DFT results

crystal & case & functional & remark & polar displacement at the film center normalized to the bulk value (along the bulk polar direction) [%] & abs. IP polar displacement, cations vs. anions, film center [Å] & magnitude of the relative cation–anion displacement along the surface normal in the middle of the slab [Å] \\
\hline
freestanding polar orthorhombic (Pmn2_1) HfO$_{2}$ (110) slab with 5 cation layers & top and bottom surfaces each with 1 HF added per 47 Å², Miller indices of the 3.4 × 5.1 × 3.8 Å cell & r²SCAN+rVV10 & not checked against measurements & 97 & 0.303 & 0.000 \\